Simulation summary

RPBE//rev-vdW-DF2 gives *RhCl(PF3)2 → *Rh(PF3)2 + *Cl on Rh(111) predosed with chlorine to 6.4 atoms nm⁻² (1.57 nm² cell) (remark: the reactant is unbound in this method, so this means little) a reaction barrier measured from the adsorbed reactant of 0.43 eV.
optB88-vdW//rev-vdW-DF2 gives the cleavage of the N,N'-dimethylacetamidinate ligand from RuO(Me-amd) adsorbed on Ru(10-15) (both fragments remaining adsorbed) (Me-amd: N,N'-dimethylacetamidinate) (remark: the same calculation in rev-vdW-DF2 missed its lab check; the barrier may be too low, as DFT didn't follow the whole path) a reaction barrier measured from the adsorbed reactant of 0.77 eV.
RPBE//rev-vdW-DF2 gives MoOCl4* → MoOCl3* + Cl* on Mo(110) (remark: the saddle has no imaginary mode on a rigid slab; it probably has a faster way to split; the saddle is mainly another motion than the bond's breaking) a reaction barrier measured from the adsorbed reactant of 0.00 eV and a transition-state energy relative to the gas-phase reactant of -3.89 eV.
rev-vdW-DF2 gives the reaction CCCCC* → CCCC* + C* on Si-terminated TaSi2(10-12) (remark: this method missed its lab check; the surface itself rearranges) a reaction barrier measured from the adsorbed reactant of 1.27 eV.